{"formula": "wurtzite ZnO", "sg": "P63mc", "case": "vacancy of Zn next to interstitial H, charge 0, spin 1/2, about C1 symmetry, nucleus: Zn with 4 O at 1.93 to 2.01 Å, 2.01 Å from the atom with the most spin", "xc": "PBEsol on HSE06 geometries", "quadrupole coupling eQVzz/h of ⁶⁷Zn [MHz]": 8.92, "net spin on the atom (in its Voronoi cell) [electrons]": 0.017}
{"formula": "Al2O3 (aluminum oxide)", "case": "Al PKA, corundum-type, 6-fold O coordination, 190-atom cell, T = 0 K, single 39.1 eV recoil event, launched ~3° off one of its bond axes toward the bonded atom, 3° from the vector to a bonded neighbor and 115° from [0001], aimed to pass 0.1 Å from the O atom 1.9 Å ahead", "xc": "r2SCAN molecular dynamics", "kinetic energy of the struck atom (at 35.59 fs) [eV]": 1.01, "kinetic energy of the struck atom (at 55.88 fs) [eV]": 1.09, "kinetic energy of the struck atom (at 82.46 fs) [eV]": 0.09, "kinetic energy of the struck atom (at 123.1 fs) [eV]": 0.02, "kinetic energy of the struck atom (at 182.82 fs) [eV]": 0.04}
{"formula": "Y in place of Hf at the 180° domain wall on (010) in polar orthorhombic (Pca21) Hf0.5Zr0.5O2", "case": "with the tetragonal pattern kept and the polar layers in register, cations ordered in planes that alternate along c, at -2% biaxial strain across the polar axis, charge -1, defect at (0, 0, 0) of the non-polar parent's cell, one defect per 53 Å² of wall, wall moving with oxygen staying in its cation tetrahedron", "xc": "LDA on r2SCAN+rVV10 geometries", "remark": "not checked against measurements; the periodic cell distorts the wall's potential step; a lower state, in which the wall leaves or distant rows reverse, isn't counted; corrected for a drift in the clean cell's energy; no true barrier, as the top lies below an end in this method; uncorrected for its images' field, which can attract the wall", "barrier for the wall to step through the defect (easier direction) [eV]": -0.044, "barrier for the wall to step through the defect (harder direction) [eV]": 0.254}
{"formula": "amorphous HfO2 with 6.7 OH per nm²", "case": "reaction C2H5O* + H2 → EtOH + H* at a full inhibitor layer of ethanol (bound by EtOH + OH* → C2H5O* + H2O; 5.9 per nm²), 1.19 nm² cell", "xc": "r2SCAN+rVV10", "remark": "this method missed its lab check on layers' densities and losses; one patch of a glass that a learned potential made; the reference surface relaxed to a lower form", "activation barrier (from the adsorbed state) [eV]": 1.17, "transition-state energy (relative to the separated reactants) [eV]": 1.03, "reaction energy (from the separated reactants to the adsorbed products) [eV]": 0.93, "reaction energy (from the separated reactants to the separated products) [eV]": 1.65, "desorption energy of the gaseous product [eV]": 0.72}
{"formula": "2-atom Ru nanocluster on W(110) with O occupying threefold hollows in a (2×1) superstructure at 50% of a monolayer", "case": "most stable structure found, including reactions with the surface", "xc": "RPBE", "remark": "the same calculation in r2SCAN+rVV10 missed its lab check; it reacts with the surface, and a lower structure may well be missing", "binding energy per atom against isolated adatoms (positive if bound) [eV]": 0.37, "energy per atom relative to the bulk metal [eV]": 1.18, "binding energy per atom against free atoms (positive if bound) [eV]": 4.80}
{"formula": "2L MoSe2 (R-type, midpoint of the AbA BcB → AbA CaC path)", "case": "P = 8 GPa along the layer normal, ABC notation starting at the bottom, uppercase for anion sites", "xc": "rev-vdW-DF2", "remark": "not checked against measurements; sensitive to the choice of valence shells", "energy (enthalpy) relative to AbA BcB stacking [meV per unit cell]": 67.49, "interlayer spacing between the facing atomic planes [Å]": 2.744}
{"formula": "hydrogen at the (0001)/(0001) ruthenium–titanium coincidence interface", "case": "one impurity atom per 1.01 nm², near-coincidence match of 16:13 surface cells, in-plane rotation 13.9°, misfit accommodated by straining the titanium 2.2% and 2.2%", "xc": "DFT-PBEsol", "remark": "not checked against measurements; an idealized interface, with no sites tried inside the Ti", "segregation energy from an interstitial site in bulk Ru (negative if bound) (most stable site) [eV]": -0.95}
{"formula": "amorphous SiO2", "case": "one NH3 molecule, at one cell's bottleneck, in a ring of 12 Si and 12 O atoms, centred 2.2 Å from the nearest atom of the undisturbed glass, closest contact H to O 2.10 Å", "xc": "r2SCAN+rVV10", "remark": "not checked against measurements; a learned potential made the glass; a lower path may be missing", "barrier to permeation (highest point of the easiest path through the glass, relative to the free gas) [eV]": 0.43, "barrier to diffusion (highest point of the easiest path through the glass, relative to the lowest site) [eV]": 1.18, "zero-point correction to the barrier to permeation [eV]": 0.11}